First-principles data

According to hybrid DFT (HSE06), the (10-10) facet of GeNi2Zn2 (P-3m1, no. 164) (13.6 Å film) (remark: doubtful: it includes the strain energy of another functional's geometry) has a γ_surf of 1.56 J/m².